Simulation summary

1. AgSn2 in I4/mmm, No. 139: r²SCAN V_zz(Ag) 0.34 ×10²¹ V/m², silver electric field gradient (EFG) asymmetry parameter 0.00, V_zz(Sn) 1.66 ×10²¹ V/m², tin electric field gradient (EFG) asymmetry parameter 0.00